Simulation summary

Cr1 Ni5 (space group Amm2, no. 38) by MEAM (force field) => G_Hill 80.18 GPa, aggregate Young's modulus Y (VRH) 210.1 GPa, Poisson's ratio (Hill) 0.310, vL (polycrystal) 5.809 km s⁻¹, S-wave velocity of the polycrystalline material 3.049 km s⁻¹, θD from the mean sound velocity 455.3 K
Ca3 Mg1 S4 (space group Cmmm, no. 65) by r2SCAN => G_Hill 43.72 GPa, aggregate Young's modulus Y (VRH) 107.2 GPa, Poisson's ratio (Hill) 0.226, vL (polycrystal) 6.895 km s⁻¹, S-wave velocity of the polycrystalline material 4.103 km s⁻¹, θD from the mean sound velocity 484.1 K
Ir2 Rh1 Te6 (space group C2/m, no. 12) by PET-MAD-S 1.6 (machine-learned potential) => G_Hill 39.67 GPa, aggregate Young's modulus Y (VRH) 102.0 GPa, Poisson's ratio (Hill) 0.285
Ge1 Ta1 V1 (space group Pnma, no. 62) by PET-OMAD-S (machine-learned potential) => G_Hill 95.14 GPa, aggregate Young's modulus Y (VRH) 244.9 GPa, Poisson's ratio (Hill) 0.287